Computed values

At the r²SCAN+rVV10 level, a Ge dangling bond backed by two Si and one Ge near the interface of SiO2 on relaxed Si0.5Ge0.5(001) (0.9 Å into the Si0.5Ge0.5 from interface 1, total charge 0, reaction: Ge• + NH3 → Ge-NH2 + H) (remark: one path at one site in one model; the bonds that change differ from those named; the released atom ends up bonded, not free; not checked against measurements) shows an ETS relative to neutral DB + NH3(g) of 0.59 eV and a FS energy referenced to the separated reactants, neutral dangling bond and gas-phase NH3 of 0.50 eV.
According to r2SCAN meta-GGA, a Ge dangling bond (backed by three Ge) near the interface of SiO2 on Ge(001) (0.7 Å into the Ge from interface 1, total charge 0, reaction: Ge• + NH3 → Ge-NH2 + H) (remark: one path at one site in one model; the released atom ends up bonded, not free; the bonds that change differ from those named; not checked against measurements) has an ETS relative to neutral DB + NH3(g) of 1.63 eV.
At the r²SCAN+rVV10 level, a Si dangling bond (backed by two O and one Si) near the interface of SiO2 on Si(110) (1.4 Å into the amorphous SiO2 from interface 1, total charge 0, reaction: Si• + NH3 → Si-NH2 + H) (remark: one path at one site in one model; the bonds that change differ from those named; the released atom ends up bonded, not free; only one step of a longer route, starting from an intermediate; not checked against measurements) shows an ETS relative to neutral DB + NH3(g) of 0.04 eV.